DFT results

aqueous complex formation ([Ru(NO3)(H2O)5]^2+ + NO3^- = [Ru(NO3)2(H2O)4]^+ + H2O) (ligand, in any protonation state: nitrate) was studied in PBE0-D3(BJ)/SMD//B3LYP-D4 with no outer waters (remark: the same calculation in ωB97M-V/SMD missed its lab check; the method's mean absolute error on like measurements is 8.8 log units), where its log stability constant (log₁₀ K) at 25 °C equals 4.4. Within ωB97M-V/SMD//B3LYP-D4 with 12 explicit outer waters, the aqueous equilibrium [FeF3(H2O)3] + F⁻ ⇌ [FeF4(H2O)2]⁻ + H2O (remark: this method missed its lab check; the method's mean absolute error on like measurements is 1.8 log units) is found to have a log stability constant (log₁₀ K) at 25 °C of 2.2 and a Δ_rG⦵(25 °C) of -12.8 kJ mol⁻¹.